Task: estimate the PBEsol + Boltzmann transport with a constant mean free path result for SrAu2In2 (space group Pnma, no. 62) (r2SCAN cell and atomic positions, with c > a > b) (remark: not checked against measurements).
Answer: transverse orbital magnetoresistance Δρ/ρ (averaged over three axes, with field times mean free path at 100 T nm) 5.8 %, transverse orbital magnetoresistance Δρ/ρ (averaged over three axes, with field times mean free path at 1000 T nm) 110 %, longitudinal orbital magnetoresistance Δρ/ρ (averaged over three axes, with field times mean free path at 100 T nm) 2.9 % and longitudinal orbital magnetoresistance Δρ/ρ (averaged over three axes, with field times mean free path at 1000 T nm) 37 %